Calculated properties

Compound  Method  Valence offset (film less substrate) [eV]  Conduction offset (film less substrate) [eV]
Sn$_2$S$_3$(101) [Pnma] grown on Si(110) [Fd-3m]  r2SCAN+rVV10 with HSE06 band edges  -0.48  -0.38
PtF$_4$(010) [Fdd2] grown on CaGe$_2$O$_5$(010) [P-1]  r2SCAN+rVV10 with HSE06 band edges  -0.33  -1.70